Simulation summary

## InGaZnO4 in a low-density amorphous state at 5.24 g/cm³, In atom (with a share of the trapped electrons; neighbours O at 2.11, 2.20 and 2.37 Å; nearest metal Zn at 2.81 Å; 2.67 Å from the defect) at an O vacancy holding one H (charge -1; as H on metal; the missing O was bonded to 1 In, 1 Ga and 1 Zn; nearest metals Zn at 1.6 Å, Ga at 2.1 Å, In at 2.7 Å, In at 3.6 Å and In at 3.7 Å)
r2SCAN meta-GGA results
remark: not checked against measurements; a learned potential made the glass; metals trap two of the electrons, and in HSE06 such forms are almost never as stable as charge +1; includes a lasting rearrangement of the glass; without the cell's charged background, about 0.2 eV higher per unit of positive charge; with the core hole its sign may differ
initial-state In 1s binding-energy shift (relative to its element's mean in the defect-free film): 0.33 eV
initial-state In 1s binding-energy shift (relative to the same atom without the defect): 0.28 eV